First-principles data

PBEsol predicts that Ta3V (Fm-3m) has a volume of 16.6 Å^3/atom.